{"compound": "rocksalt MgO", "system": "copper interstitial, charge +1", "method": "DFT-HSE06", "remark": "rough, as an atom is too loosely held to be harmonic", "stretching force constant between Cu and O (the 4 nearest O) [eV/Å²]": 8.5, "stretching force constant between Cu and Mg (the 4 nearest Mg) [eV/Å²]": 9.3}